{"compound": "Cd3S2Se", "space_group": "Immm", "method": "HSE", "heat of formation [eV/atom]": -0.63}
{"compound": "CaHfN2", "space_group": "I-42d", "method": "GGA-PBEsol", "remark": "without LO-TO splitting", "top zone-centre optical mode [cm^-1]": 763}